DFT results

PET-MAD-S 1.6 (machine-learned potential) gives the BiAgF₄(101) surface (No. 123) (thickness t = 6.5 Å) a surface energy σ of 0.35 J/m^2.
HSE06 hybrid DFT predicts that the (100) surface of ZrPdAg (I4mm) (8.7 Å film) (remark: doubtful: it includes the strain energy of another functional's geometry) has a surface energy σ of 2.02 J/m^2.
HSE06 hybrid DFT gives the AgLaSrSe₃(100) surface (No. 11) (thickness t = 22.9 Å) a surface energy σ of 0.68 J/m^2.
DFT (PBEsol) predicts that the AuNb₃(110) surface (No. 123) (thickness t = 11.9 Å) has a surface energy σ of 2.12 J/m^2.
HSE12 gives the (100) surface of YTaAl (P4/nmm) (6.1 Å film) (remark: doubtful: it includes the strain energy of another functional's geometry) a surface energy σ of 1.90 J/m^2.
HSEsol gives the CrV₁₁(010) surface (No. 65) (thickness t = 18.8 Å) (remark: doubtful: it includes the strain energy of another functional's geometry) a surface energy σ of 2.85 J/m^2.
r²SCAN+D3(BJ)-ATM predicts that the ordered LaAs₀.₅Sb₀.₅(110) surface (No. 123) (thickness t = 18.9 Å) has a surface energy σ of 0.65 J/m^2.
r²SCAN+SOC predicts that the AgPdZrMg(110) surface (No. 216) (thickness t = 13.9 Å) has a surface energy σ of 1.31 J/m^2.